First-principles data

Crystal	Functional	Remark	Result
V–O-terminated diamond (111) interface	r2SCAN with HSE06 band edges	this method failed its lab check	electron barrier 2.53 eV; hole barrier 2.76 eV
P63/mmc C(0001) on Fm-3m LaP(100)	r2SCAN+rVV10 with HSE06 band edges	this method failed a lab check: a barrier's change between two metals on one substrate	electron barrier 0.00 eV; hole barrier 0.07 eV
a-Ba0.6Sc0.4O1.2 on a GaN substrate	r2SCAN with hybrid band edges	a learned potential made the glass; this method failed a lab check: barrier for electrons	electron barrier 1.424 eV
film of tetragonal TiAl3 (001) on orthorhombic ThS2 (100)	r2SCAN+rVV10 with HSE06 band edges	this method failed a lab check: a barrier's change between two metals on one substrate	electron barrier -0.24 eV; hole barrier 1.89 eV